compound  space group  case  method  remark  isotropic ²⁷Al hyperfine coupling a [MHz]  axial ²⁷Al hyperfine coupling b (A∥ = a + 2b) [MHz]
aluminum nitride (AlN)  -  gallium-titanium pair (Ga_Al–Ti_Al), charge 0, spin 1/2, about C1 symmetry, nucleus: Al with 4 N at 1.88 to 1.90 Å, 3.03 Å from the atom with the most spin  PBEsol on HSE06 geometries  the isotropic part lacks core polarization  26.5  0.70
α-Al2O3  R-3c  Mo on Al's site, charge +1, spin 1, about C1 symmetry, nucleus: Al with 6 O at 1.82 to 2.01 Å, 2.87 Å from the atom with the most spin  PBEsol on HSE06 geometries  the isotropic part lacks core polarization  8.16  0.83